Calculated properties

## MoO₂Cl₂* + H* -> MoO₂Cl* + HCl* on Mo (321)
harmonic transition-state theory on optB88-vdW//rev-vdW-DF2 results
remark: the same calculation in rev-vdW-DF2 missed its lab check on barriers; probably too high; only an estimate, as no saddle converged
lg(kf/s⁻¹) at 200 °C, site-normalised, unit coverages: -12.9
lg(kf/s⁻¹) at 300 °C, site-normalised, unit coverages: -8.0
lg(kf/s⁻¹) at 400 °C, site-normalised, unit coverages: -4.5
log10(k_rev/s⁻¹) at 300 °C, per site at unit coverages: 9.6

## cyclo[CH(O)CH₂CH₂CHCHCH]* → chd* + O* on Ru(101̄5), chd: 1,3-cyclohexadiene
harmonic transition-state theory on RPBE//rev-vdW-DF2 results
log10 k_fwd (s⁻¹) at 200 °C: 11.6
log10 k_fwd (s⁻¹) at 300 °C: 11.9
log10 k_fwd (s⁻¹) at 400 °C: 12.2
log10(k_rev/s⁻¹) at 300 °C, per site at unit coverages: -3.2

## CH₃CCH₃* dissociation to CH₃CCH₂* + H* on the CoSi(100) surface exposing both Co and Si
harmonic transition-state theory on r2SCAN+rVV10//rev-vdW-DF2 results
remark: the same calculation in rev-vdW-DF2 missed its lab check on barriers; the slab's lower magnetic state isn't used
log10 k_fwd (s⁻¹) at 200 °C: 11.1
log10 k_fwd (s⁻¹) at 300 °C: 11.5
log10 k_fwd (s⁻¹) at 400 °C: 11.8
log10(k_rev/s⁻¹) at 300 °C, per site at unit coverages: 10.1

## H₂O* ⟶ OH* + H* at the Al-terminated (110) facet of γ-phase TiAl
harmonic transition-state theory on optB88-vdW//rev-vdW-DF2 results
remark: the same calculation in rev-vdW-DF2 missed its lab check on barriers
log10 k_fwd (s⁻¹) at 200 °C: 9.9
log10 k_fwd (s⁻¹) at 300 °C: 10.2
log10 k_fwd (s⁻¹) at 400 °C: 10.4
log10(k_rev/s⁻¹) at 300 °C, per site at unit coverages: -1.0
base-10 logarithm of the reactive sticking coefficient at 300 °C: -0.4

## Al(N(CH₃)₂)3I → Al(N(CH₃)₂)3 + I (all species adsorbed, Al₃Ta(110), Al termination)
harmonic transition-state theory on rev-vdW-DF2 results
remark: this method missed its lab check on barriers
log10 k_fwd (s⁻¹) at 200 °C: 7.2
log10 k_fwd (s⁻¹) at 300 °C: 8.3
log10 k_fwd (s⁻¹) at 400 °C: 9.1
log10(k_rev/s⁻¹) at 300 °C, per site at unit coverages: 1.8

## W(CO)₂* → W(CO)* + CO* on Si-terminated tetragonal WSi₂(112)
harmonic transition-state theory on RPBE//rev-vdW-DF2 results
log10 k_fwd (s⁻¹) at 200 °C: -4.2
log10 k_fwd (s⁻¹) at 300 °C: -1.4
log10 k_fwd (s⁻¹) at 400 °C: 0.6
log10(k_rev/s⁻¹) at 300 °C, per site at unit coverages: 11.2

## the reaction CHCHC(O)CHCCHC* → CCHCCHCO* + C2H2* on Ni(111)
harmonic transition-state theory on optB88-vdW//rev-vdW-DF2 results
remark: the same calculation in rev-vdW-DF2 missed its lab check on barriers
log10 k_fwd (s⁻¹) at 200 °C: 6.8
log10 k_fwd (s⁻¹) at 300 °C: 7.9
log10 k_fwd (s⁻¹) at 400 °C: 8.7
log10(k_rev/s⁻¹) at 300 °C, per site at unit coverages: 3.8

## the reaction Hf(N(CH3)2)(Cp)* → Hf(Cp)* + N(CH3)2* on Si-terminated HfSi(210) (axes b < c < a)
harmonic transition-state theory on r2SCAN+rVV10//rev-vdW-DF2 results
remark: the same calculation in rev-vdW-DF2 missed its lab check on barriers
log10 k_fwd (s⁻¹) at 200 °C: -4.7
log10 k_fwd (s⁻¹) at 300 °C: -1.5
log10 k_fwd (s⁻¹) at 400 °C: 0.7
log10(k_rev/s⁻¹) at 300 °C, per site at unit coverages: 7.4

## CH₂C* → CH₂* + C* on Si-terminated IrSi(011) (b < a < c setting)
harmonic transition-state theory on r2SCAN+rVV10//rev-vdW-DF2 results
remark: the same calculation in rev-vdW-DF2 missed its lab check on barriers; the barrier may be too low, as DFT didn't follow the whole path
log10 k_fwd (s⁻¹) at 200 °C: -7.9
log10 k_fwd (s⁻¹) at 300 °C: -4.2
log10 k_fwd (s⁻¹) at 400 °C: -1.6
log10(k_rev/s⁻¹) at 300 °C, per site at unit coverages: 2.6

## COH(ads) → OH(ads) + C(ads) on Rh(111)
harmonic transition-state theory on RPBE//rev-vdW-DF2 results
log10 k_fwd (s⁻¹) at 200 °C: -6.2
log10 k_fwd (s⁻¹) at 300 °C: -2.9
log10 k_fwd (s⁻¹) at 400 °C: -0.6
log10(k_rev/s⁻¹) at 300 °C, per site at unit coverages: 4.5

## the reaction OBO* → BO* + O* on Ir(211)
harmonic transition-state theory on r2SCAN+rVV10//rev-vdW-DF2 results
remark: the same calculation in rev-vdW-DF2 missed its lab check on barriers; the barrier may be too low, as DFT didn't follow the whole path
log10 k_fwd (s⁻¹) at 200 °C: 1.2
log10 k_fwd (s⁻¹) at 300 °C: 3.2
log10 k_fwd (s⁻¹) at 400 °C: 4.5
log10(k_rev/s⁻¹) at 300 °C, per site at unit coverages: 5.0

## the reaction Mo((CH3)3CN)2(N(CH3)2)2(NH3)* → Mo((CH3)3CN)2(N(CH3)2)(NH3)* + N(CH3)2* on Mo/N-terminated β-Mo2N(001)
harmonic transition-state theory on rev-vdW-DF2 results
remark: this method missed its lab check on barriers; the program warned about an electronic state
log10 k_fwd (s⁻¹) at 200 °C: 5.5
log10 k_fwd (s⁻¹) at 300 °C: 6.9
log10 k_fwd (s⁻¹) at 400 °C: 7.9
log10(k_rev/s⁻¹) at 300 °C, per site at unit coverages: 1.1

## SiH₂OCH₃_ad → CH₃O_ad + SiH₂_ad on ZrSi₂(021) (Si-term., c < a < b)
harmonic transition-state theory on RPBE//rev-vdW-DF2 results
log10 k_fwd (s⁻¹) at 200 °C: 4.6
log10 k_fwd (s⁻¹) at 300 °C: 6.0
log10 k_fwd (s⁻¹) at 400 °C: 7.0
log10(k_rev/s⁻¹) at 300 °C, per site at unit coverages: 2.6

## splitting of Al(CH₃)ClF* into AlClF* + CH₃* on the mixed aluminum/rhodium-terminated RhAl(110) surface
harmonic transition-state theory on r2SCAN+rVV10//rev-vdW-DF2 results
remark: the same calculation in rev-vdW-DF2 missed its lab check on barriers
log10 k_fwd (s⁻¹) at 200 °C: 9.4
log10 k_fwd (s⁻¹) at 300 °C: 9.9
log10 k_fwd (s⁻¹) at 400 °C: 10.2
log10(k_rev/s⁻¹) at 300 °C, per site at unit coverages: 10.0
base-10 logarithm of the reactive sticking coefficient at 300 °C: 0.0

## the reaction Al(CH3)* + H* → Al* + CH4* on Al-terminated θ-CuAl2(001)
harmonic transition-state theory on RPBE//rev-vdW-DF2 results
remark: a lower minimum lies just before the saddle
lg(kf/s⁻¹) at 200 °C, site-normalised, unit coverages: -3.1
lg(kf/s⁻¹) at 300 °C, site-normalised, unit coverages: -0.4
lg(kf/s⁻¹) at 400 °C, site-normalised, unit coverages: 1.4

## the reaction Al(CH3CH(CH2)CH3)3Cl* → Al(CH3CH(CH2)CH3)2Cl* + CH3CH(CH2)CH3* on Al/Ni-terminated NiAl(110)
harmonic transition-state theory on rev-vdW-DF2 results
remark: this method missed its lab check on barriers; only an estimate, as no saddle converged
log10 k_fwd (s⁻¹) at 200 °C: 8.4
log10 k_fwd (s⁻¹) at 300 °C: 9.2
log10 k_fwd (s⁻¹) at 400 °C: 9.7
log10(k_rev/s⁻¹) at 300 °C, per site at unit coverages: 3.3

## dissociation of adsorbed Ta(HI)(NH) to adsorbed Ta(NH) and HI on N-terminated ε-TaN(101̄1)
harmonic transition-state theory on RPBE//rev-vdW-DF2 results
log10 k_fwd (s⁻¹) at 200 °C: 3.2
log10 k_fwd (s⁻¹) at 300 °C: 5.0
log10 k_fwd (s⁻¹) at 400 °C: 6.2
log10(k_rev/s⁻¹) at 300 °C, per site at unit coverages: 5.4

## reaction cyclo[CH2CH2CH2CHCH]* → cyclo[CH2CH2CHCHCH]* + H* on Mo/Si-terminated tetragonal MoSi2(110)
harmonic transition-state theory on RPBE//rev-vdW-DF2 results
remark: the reactant is unbound in this method, so this means little
log10 k_fwd (s⁻¹) at 200 °C: 6.3
log10 k_fwd (s⁻¹) at 300 °C: 7.5
log10 k_fwd (s⁻¹) at 400 °C: 8.3

## SiFCH₃* dissociation to SiCH₃* + F* on the NiSi(111) surface exposing both Ni and Si
harmonic transition-state theory on optB88-vdW//rev-vdW-DF2 results
remark: the same calculation in rev-vdW-DF2 missed its lab check on barriers
log10 k_fwd (s⁻¹) at 200 °C: 6.9
log10 k_fwd (s⁻¹) at 300 °C: 7.9
log10 k_fwd (s⁻¹) at 400 °C: 8.6
log10(k_rev/s⁻¹) at 300 °C, per site at unit coverages: 1.5

## the reaction SiClCH2CHCH2* → SiCH2CHCH2* + Cl* on Si-terminated MnP-type RhSi(011) (axes b < a < c)
harmonic transition-state theory on rev-vdW-DF2 results
remark: this method missed its lab check on barriers
log10 k_fwd (s⁻¹) at 200 °C: 10.3
log10 k_fwd (s⁻¹) at 300 °C: 10.8
log10 k_fwd (s⁻¹) at 400 °C: 11.2
log10(k_rev/s⁻¹) at 300 °C, per site at unit coverages: 9.1

## NH₃* + I* -> NH₂* + HI* on Cu (111)
harmonic transition-state theory on optB88-vdW//rev-vdW-DF2 results
remark: the same calculation in rev-vdW-DF2 missed its lab check on barriers; only an estimate, as no saddle converged
lg(kf/s⁻¹) at 200 °C, site-normalised, unit coverages: -8.4
lg(kf/s⁻¹) at 300 °C, site-normalised, unit coverages: -4.7
lg(kf/s⁻¹) at 400 °C, site-normalised, unit coverages: -2.1
log10(k_rev/s⁻¹) at 300 °C, per site at unit coverages: 12.4

## the reaction CHCHCHCCH* → CHCHCH* + CHC* on Al-terminated RuAl(100)
harmonic transition-state theory on rev-vdW-DF2 results
remark: this method missed its lab check on barriers
log10 k_fwd (s⁻¹) at 200 °C: -1.1
log10 k_fwd (s⁻¹) at 300 °C: 1.5
log10 k_fwd (s⁻¹) at 400 °C: 3.3
log10(k_rev/s⁻¹) at 300 °C, per site at unit coverages: 5.3

## reaction CO* → C* + O* on Si-terminated C49-TiSi2(021) (axes a < c < b)
harmonic transition-state theory on RPBE//rev-vdW-DF2 results
log10 k_fwd (s⁻¹) at 200 °C: 0.2
log10 k_fwd (s⁻¹) at 300 °C: 2.3
log10 k_fwd (s⁻¹) at 400 °C: 3.7
log10(k_rev/s⁻¹) at 300 °C, per site at unit coverages: -8.1
base-10 logarithm of the reactive sticking coefficient at 300 °C: -8.0

## dissociation of Al(Me-amd)I2* to Al(Me-amd)I* and I* on Al/Co-terminated CoAl(110), Me-amd: N,N'-dimethylacetamidinate
harmonic transition-state theory on rev-vdW-DF2 results
remark: this method missed its lab check on barriers; an adsorbate has partly split
log10 k_fwd (s⁻¹) at 200 °C: 11.1
log10 k_fwd (s⁻¹) at 300 °C: 11.4
log10 k_fwd (s⁻¹) at 400 °C: 11.5